First-principles data

crystal & symmetry & case & method & remark & result \\
\hline
rhombohedral cesium germanium bromide & R3m & holes & r2SCAN + spin-orbit coupling & - & thermoelectric power (TEP) at 600 K with doping of 1e+18 per cubic centimetre 337 μV/K; thermoelectric power (TEP) at 600 K with doping of 1e+19 per cubic centimetre 158 μV/K; thermoelectric power (TEP) at 600 K with doping of 1e+20 per cubic centimetre 56 μV/K \\
Ag$_{2}$GeTe$_{2}$S & Cmc2$_{1}$ & holes & r2SCAN + spin-orbit coupling & The undoped crystal's own electrons and holes change the coefficient by 10 μV/K or more up to 10¹⁸ per cm³ at 300 K, up to 10¹⁹ at 600 K and up to 10²⁰ at 900 K, and the second set's often at heavier doping and lower temperature too. Those values, of which some even have their sign reversed, hang on the gap, and on giving electrons and holes the same relaxation time. r2SCAN usually makes a gap too narrow. HSE06 gives these bands a gap of 0.62 eV & thermoelectric power (TEP) at 600 K with doping of 1e+18 per cubic centimetre -108 μV/K; thermoelectric power (TEP) at 600 K with doping of 1e+19 per cubic centimetre 176 μV/K; thermoelectric power (TEP) at 600 K with doping of 1e+20 per cubic centimetre 240 μV/K; thermoelectric power (TEP) at 600 K with doping of 1e+21 per cubic centimetre 92 μV/K \\
Sr$_{2}$Sn(Se$_{4}$)(OH)$_{6}$·6H$_{2}$O & P$\bar{1}$ & electrons & r2SCAN + spin-orbit coupling & The undoped crystal's own electrons and holes change the coefficient by 10 μV/K or more up to 10¹⁹ per cm³ at 900 K, and the second set's often at heavier doping and lower temperature too. Those values hang on the gap, and on giving electrons and holes the same relaxation time. r2SCAN usually makes a gap too narrow. HSE06 gives these bands a gap of 1.45 eV & thermoelectric power (TEP) at 600 K with doping of 1e+18 per cubic centimetre -580 μV/K; thermoelectric power (TEP) at 600 K with doping of 1e+19 per cubic centimetre -384 μV/K; thermoelectric power (TEP) at 600 K with doping of 1e+20 per cubic centimetre -190 μV/K; thermoelectric power (TEP) at 600 K with doping of 1e+21 per cubic centimetre -34 μV/K \\
beryllium tin nitride BeSnN$_{2}$ & Pna2$_{1}$ & holes & r2SCAN + spin-orbit coupling & - & thermoelectric power (TEP) at 600 K with doping of 1e+18 per cubic centimetre 649 μV/K; thermoelectric power (TEP) at 600 K with doping of 1e+19 per cubic centimetre 452 μV/K; thermoelectric power (TEP) at 600 K with doping of 1e+20 per cubic centimetre 268 μV/K; thermoelectric power (TEP) at 600 K with doping of 1e+21 per cubic centimetre 131 μV/K \\